Calculated properties

[r2SCAN on HSE06 geometries] rutile SnO2, tantalum–zinc complex (Ta_Sn–Zn_Sn), charge 0, spin 1/2, about Cs symmetry, nucleus: Sn with 6 O at 2.03 to 2.09 Å, 4.82 Å from the atom with the most spin, mean of 2 alike: net unpaired spin inside the atomic Voronoi polyhedron = 0.000 electrons
[PBEsol on HSE06 geometries] baddeleyite-type HfO2, lutetium–copper complex (Lu_Hf–Cu_i), charge -1, spin 1/2, about C1 symmetry, nucleus: Cu with 4 O at 1.96 to 2.34 Å, 3 Hf at 2.59 to 2.74 Å and 1 Lu at 2.64 Å, part of the defect and with the most spin (remark: this charge is never the stable one): net unpaired spin inside the atomic Voronoi polyhedron = 0.257 electrons
[r2SCAN on HSE06 geometries] ordered Hf0.5Zr0.5O2 (space group Pc, no. 7), aluminum–nitrogen complex (Al_Zr–N_O), polar orthorhombic phase, Hf and Zr in alternate (001) planes, charge +1, spin 1/2, on the O site with 1 Hf and 2 Zr at a mean 2.11 Å, about C1 symmetry, nucleus: Hf with 7 O at 2.05 to 2.27 Å, 3.06 Å from the atom with the most spin: net unpaired spin inside the atomic Voronoi polyhedron = 0.009 electrons
[r2SCAN on HSE06 geometries] zinc-blende SiC, tungsten dopant on a silicon site (W_Si), 3C polytype, charge +1, spin 1/2, about D2d symmetry, nucleus: C with 3 Si at 1.89 to 1.91 Å and 1 W at 1.99 Å, 1.99 Å from the atom with the most spin, mean of 4 alike: net unpaired spin inside the atomic Voronoi polyhedron = 0.025 electrons